[DFT-r2SCAN] Sr3Mg2Cu2As4 (space group P-3m1), (0001) surface, ending in Mg over As: out-of-plane displacement of outer magnesium atoms (positive away from the slab centre) = -0.13 Å
[r2SCAN+rVV10] C3H5LiO4 (11-2) (space group P21/c, no. 14), outermost layer H (out of Li2H5CO), subsurface Li2H4CO (out of Li2H5CO) and HO3: out-of-plane displacement of outer hydrogen atoms (positive away from the slab centre) = 0.02 Å
[DFT-r2SCAN] LaV3O9 (space group P21/m), (001) surface, ending in 2 O over VO: out-of-plane displacement of outer oxygen atoms (positive away from the slab centre) = -0.03 Å
[r2SCAN+rVV10] La3SnN2 (001) (space group Pmmn, no. 59), outermost layer Sn, subsurface 2 La: out-of-plane displacement of outer tin atoms (positive away from the slab centre) = -0.19 Å
[r2SCAN+rVV10] Cs3BiO3 (100) (space group P213, no. 198), outermost layer Cs2O, subsurface O: out-of-plane displacement of outer oxygen atoms (positive away from the slab centre) = -0.14 Å, out-of-plane displacement of outer cesium atoms (positive away from the slab centre) = 0.03 Å
[DFT-r2SCAN] CaMgPb (101) (space group Pnma, no. 62), outermost layer Pb, subsurface Ca: out-of-plane displacement of outer lead atoms (positive away from the slab centre) = 0.05 Å
[r2SCAN+rVV10] Cs2GeSe3 (20-1) (space group C2/m, no. 12), outermost layer Cs, subsurface Se: out-of-plane displacement of outer cesium atoms (positive away from the slab centre) = -0.37 Å
[r2SCAN+rVV10] TlSe-type InGaSe2 (space group I4/mcm), (211) surface, ending in InGa over Se: out-of-plane displacement of outer gallium atoms (positive away from the slab centre) = -0.71 Å, out-of-plane displacement of outer indium atoms (positive away from the slab centre) = -0.27 Å
[r2SCAN+rVV10] CuCd2GaTe4 (space group I-42m), (001) surface, ending in half a plane of Cd over 2 Te: out-of-plane displacement of outer cadmium atoms (positive away from the slab centre) = -1.45 Å
[DFT-r2SCAN] VAuAl (101) (space group P4/nmm, no. 129), outermost layer Al, subsurface V: out-of-plane displacement of outer aluminum atoms (positive away from the slab centre) = -0.30 Å
[DFT-r2SCAN] Ti3W (20-3) (space group P21/m, no. 11), outermost layer Ti3W, subsurface Ti3W: out-of-plane displacement of outer tungsten atoms (positive away from the slab centre) = -0.16 Å
[DFT-r2SCAN] PdZrF6 (10-11) (space group R-3, no. 148), outermost layer a half layer of Pd, subsurface F: out-of-plane displacement of outer palladium atoms (positive away from the slab centre) = -1.05 Å
[r2SCAN+rVV10] Sc4Te5Se (001) (space group C2/m, no. 12), outermost layer a half layer of Te, subsurface Te and Sc: out-of-plane displacement of outer tellurium atoms (positive away from the slab centre) = -0.13 Å
[DFT-r2SCAN] CeCo2Ge2 (space group I4/mmm), (001) surface, ending in half a plane of Ce over Ge: out-of-plane displacement of outer cerium atoms (positive away from the slab centre) = -0.37 Å
[r2SCAN+rVV10] thallium gallium ditelluride (101) (space group I4/mcm, no. 140), outermost layer Te, subsurface TlGa: out-of-plane displacement of outer tellurium atoms (positive away from the slab centre) = 0.20 Å
[r2SCAN+rVV10] Rb3BAs2 (110) (space group C2/c, no. 15), outermost layer RbAs, subsurface Rb: out-of-plane displacement of outer arsenic atoms (positive away from the slab centre) = -0.30 Å, out-of-plane displacement of outer rubidium atoms (positive away from the slab centre) = 0.09 Å